## α-quartz SiO$_2$(0001), geminal silanol density 9.7 nm⁻², band of the rock of CH3 bonded to Si (the 3rd highest in wavenumber of 3 such; one mode per cell) at the reacting site after the step O-H* + SiMe3(NMe2) → O-SiMe3* + HNMe2, in-plane cell area of 1.4 nm²
rev-vdW-DF2 results
remark: such values missed their lab check in r2SCAN+rVV10; the product may have lower forms
harm. freq.: 661 1/cm

## amorphous InGaZnO$_4$ with a surface OH density of 6.9 nm⁻², band of the bend of OH bonded to two Zn (the higher in wavenumber of 2 such; one mode per cell) at the reacting site after the step O-H* + SiH3(NiPr2) → O-SiH3* + HNiPr2, in-plane cell area of 1.2 nm²
PBEsol results
remark: such values missed their lab check in r2SCAN+rVV10; one small patch, and a learned potential made the glass; the product may have lower forms
harm. freq.: 876 1/cm